Simulation summary

r2SCAN meta-GGA gives Mg1 Sn6 Sr1 [Amm2] a plasma energy of 3.87 eV, a √⟨v_F²⟩ of 6.22 ×10⁵ m/s, a ρ_0 × λ of 22.5 ×10⁻¹⁶ Ω m², a plasma frequency along the direction where it is lowest of 3.46 eV, a ħω_p (max) of 4.21 eV and a figure of merit ρλ along the optimal transport axis of 19.8 ×10⁻¹⁶ Ω m². r2SCAN+U gives Ag2NiInF8 [P2/m] a V/N of 14.4 Å3/atom. HSE06 hybrid DFT predicts that CsBSe3 [P21/c] has a calculated energy gap of 2.64 eV. r2SCAN with spin–orbit coupling predicts that Bi4MgS7 [Cm] has a spin splitting ΔE_VB of 0.00 meV, a spin-splitting parameter α of the valence band of 0.10 eV Å, a CB spin splitting of 82 meV and a CB spin-splitting coefficient α of 0.82 eV Å. r2SCAN meta-GGA gives AuSnP2 [C2/m] an average Au Bader charge of -0.44 e, an average Sn Bader charge of 0.71 e and an average P Bader charge of -0.13 e. r2SCAN meta-GGA predicts that Mg1 Na2 S4 Zr1 [P2/m] has a formation energy of -1.70 eV atom⁻¹. r2SCAN meta-GGA gives B3 Ni1 W3 [Cmcm] an average W Bader charge of 0.88 e, an average Ni Bader charge of -0.28 e and an average B Bader charge of -0.79 e. r2SCAN meta-GGA gives Ba5Ag2Ga [I4/mcm] a plasma energy of 1.60 eV, a √⟨v_F²⟩ of 2.31 ×10⁵ m/s, a ρ_0 × λ of 48.1 ×10⁻¹⁶ Ω m², a plasma frequency along the direction where it is lowest of 1.38 eV, a ħω_p (max) of 1.70 eV and a figure of merit ρλ along the optimal transport axis of 43.7 ×10⁻¹⁶ Ω m². r2SCAN meta-GGA gives S3 Sc2 [Fddd] a CBM effective mass of 0.53 m0. r2SCAN meta-GGA predicts that F6 Na1 Rb5 [C2/m] has an average Bader volume per Rb atom of 25.6 Å³, an average Bader volume per Na atom of 9.6 Å³ and an average Bader volume per F atom of 18.3 Å³. r2SCAN meta-GGA gives Al1 Au3 Zn1 [Cmcm] a N(E_F) of 0.23 per eV per atom. r2SCAN+U shifted to the HSE06 gap gives Ba4SrMo3O12 [Immm] a calculated E_onset − E_g of 0.80 eV, a direct absorption onset at α = 10 μm⁻¹ of 1.75 eV, an optical absorption coefficient for vertical transitions at a wavelength of 589 nm of 9.8 per μm and an ideal solar conversion efficiency of a 0.5 micron thick PV cell without phonon-assisted absorption of 14.1 %. r2SCAN meta-GGA predicts that RuCuSn4 [I4/mcm] has a n(Sn 5p) per atom summed over filled states of 2.6 and an E_F-referenced center of mass of the occupied Sn 5p partial DOS of -3.59 eV. r2SCAN+rVV10 shifted to the HSE06 gap predicts that Br1 Cl1 Cr2 S2 [Pmm2] has a static index of refraction (electronic only) of 2.62, an ε_∞ of 6.84, a refractive index at a wavelength of 589 nm of 3.18, a birefringence in the long-wavelength limit of 0.563, a birefringence (λ = 589 nm) of 1.564 and a direct absorption onset at α = 1 μm⁻¹ of 1.83 eV. r2SCAN+rVV10 gives Pt1 Rh3 Se8 [C2/m] a real part of the relative permittivity at 633 nm of 5.7 and an ε″(633 nm) of 16. r2SCAN meta-GGA predicts that Ag1 Al2 Sc6 [P42/mnm] has a total magnetic moment per atom of 0.00 μB per atom. r2SCAN meta-GGA predicts that Bi2 Mn1 Zr6 [P-62m] has a largest on-site spin moment (sphere-integrated) of 3.02 μ_B. r2SCAN+rVV10 predicts that Tl2AgAlCl6 [P-3m1] has a formation energy of -1.36 eV atom⁻¹. r2SCAN+rVV10 predicts that Ga7 Se10 [R32] has an average Bader volume per Ga atom of 14.5 Å³ and an average Bader volume per Se atom of 32.4 Å³. r2SCAN+U predicts that Mo4O11 [Pc] has an electron density-of-states effective mass of 3.0 m0, an effective conduction band density of states (300 K) of 1.3e+20 cm^-3, a CB1–CB2 separation within the CBM spin channel of 0.00 eV, a m_h* of 1.6 m0, a hole DOS mass m_dh of 3.7 m0 and an effective density of states in the valence band at room temperature of 1.8e+20 cm^-3. r2SCAN meta-GGA gives Fe3 Si1 [Immm] a reflectivity for light of wavelength 450 nm of 51 %, a reflectivity for light of wavelength 550 nm of 54 %, a reflectivity for light of wavelength 633 nm of 56 % and a reflectivity for light of wavelength 650 nm of 57 %. r2SCAN meta-GGA gives Mn1 Ru2 Ti1 [Fm-3m] an average Bader volume per Ti atom of 9.0 Å³, an average Bader volume per Mn atom of 10.6 Å³ and an average Bader volume per Ru atom of 18.2 Å³. r2SCAN meta-GGA predicts that CaHf(BO3)2 [R-3] has a principal component of the electric field gradient at the calcium site of -1.30 ×10²¹ V/m², a η_Q(Ca) of 0.00, a Ca quadrupolar coupling magnitude of 1.28 MHz, a highest Ca NQR frequency of 0.275 MHz, a principal component of the electric field gradient at the hafnium site of -7.27 ×10²¹ V/m² and a η_Q(Hf) of 0.00. r2SCAN meta-GGA gives Ac1 In1 Na2 S4 [Imma] a V/N of 24.3 Å3/atom.